Task: estimate the DFT-r2SCAN result for the phosphorus-carbon pair (P(In)–C(P)) in zinc-blende InP [F-43m] (charge +1, C3v symmetry, local vibrational mode: the 2nd highest of 8 found about its light atoms, 2-fold degenerate) (remark: further local modes may be missing).
Answer: fraction of the mode's kinetic energy localized on the defect's C atom 0.82 and fraction of the mode's kinetic energy localized on the defect's P atom 0.14

Task: estimate the DFT-r2SCAN result for the fluorine-aluminum pair (F(O)–Al(Y)) in cubic O3Y2 (charge -1, C1 symmetry, local vibrational mode: the highest of 2) (remark: the structure may be metastable in r2SCAN).
Answer: fraction of the mode's kinetic energy on one O atom 1.82 Å from the defect Al atom 0.22, fraction of the mode's kinetic energy localized on the defect's Al atom 0.21, fraction of the mode's kinetic energy on one O atom 1.83 Å from the defect Al atom 0.18, squared amplitude of the normalized mass-weighted eigenvector on an O atom close to the defect 0.05, fraction of the mode's kinetic energy on one O atom 1.86 Å from the defect Al atom 0.02 and angular deviation from ⟨110⟩ of the motion of the aluminum atom in the defect 10 °

Q: What does DFT-r2SCAN give for the vacancy-beryllium pair (V(N)–Be(Ga)) in alpha-GaN (charge +2, Cs symmetry, local vibrational mode: the 4th highest of 5, in a phonon gap)?
A: The proportion of the vibrational mode's kinetic energy carried by an N neighbour 1.69 Å away from the Be of the defect (greater share of 2 such neighbours) is 0.27, the mode kinetic energy fraction on N at 1.69 Å from the defect Be atom (lower value of 2 such neighbors) is 0.26, the fraction of the mode's kinetic energy localized on the defect's Be atom is 0.20 and the fraction of the mode's kinetic energy on one N atom 1.71 Å from the defect Be atom is 0.03.